First-principles data

When a neutral Hf antisite on the Zr site in CHf₂N₂Zr [P3m1, trigonal] (pure-element reservoirs, 24-atom supercell) is calculated with r2SCAN, the E_f is 0.02 eV.
When a neutral Nb vacancy in CNNbV [P3m1, trigonal] ((0001) biaxial strain ε = -1.5%, 36-atom cell, relative to the pure elements) is calculated with r2SCAN (remark: doubtful: it includes the strain energy of another functional's geometry), the E_f is 2.76 eV.
When a neutral Pt vacancy (next to 6 Ga and 6 Pt) in Ga₃Pt₅ [Cmmm, orthorhombic] (supercell of 32 atoms, under gallium-rich conditions) is calculated with PBEsol, the E_f is 0.38 eV.
We ran PBE on a neutral Al vacancy (next to 6 Al, 1 Cu and 4 Ni) in Al₅Cu₂Ni₂Pt [P3m1, trigonal] (pure-element reservoirs, 30-atom supercell) (remark: doubtful: it includes the strain energy of another functional's geometry) and found that its E_f is 2.36 eV.
We ran PBE+D3(BJ) on a neutral Ta antisite on the Se site in MoS₂Se₂Ta [P6̄m2, hexagonal] (biaxially strained by -3% in the (0001) plane (ordered-cell indices), supercell of 24 atoms, chemical potentials of the pure elements) and found that its E_f is 2.01 eV.
When a neutral C interstitial defect in Al₇Ni [C2/m, monoclinic] (pure-element reservoirs, 32-atom supercell) is calculated with LDA (remark: doubtful: it includes the strain energy of another functional's geometry), the E_f is 1.41 eV.
We ran PBE on a neutral Ta vacancy in C₂GaTa [R3m, rhombohedral] (pure-element reservoirs, 28-atom supercell) (remark: doubtful) and found that its E_f is 8.23 eV.
We ran PET-MAD-S 1.6 (machine-learned potential) on a neutral Mo vacancy in β-molybdenum disilicide [P6₂22, hexagonal] (supercell of 27 atoms, under silicon-rich conditions) and found that its E_f is 1.63 eV.
We ran PET-MAD-S 1.6 (machine-learned potential) on a neutral Ge antisite on the Si site (4-fold site) in CGeSi₂ [P3m1, trigonal] (pure-element reservoirs, 36-atom supercell) and found that its E_f is 0.56 eV.
When a neutral Bi-on-Te antisite (next to 1 Bi and 2 Sb) in Bi3Sb3Se4Te5 [P1] (30-atom cell, from the pure elements) is calculated with PBE+D3(BJ), the E_f is 0.51 eV.
When a neutral Al vacancy (site 2 of 2) in Al₂Ga₃InP₆ [P1, triclinic] (pure-element reservoirs, 24-atom supercell) is calculated with PBE, the E_f is 4.55 eV.
We ran PBEsol on a neutral S antisite on the Sb site in CoSbS (cobalt antimony sulfide) [P2₁3, cubic] (pure-element reservoirs, 24-atom supercell) and found that its E_f is 0.38 eV.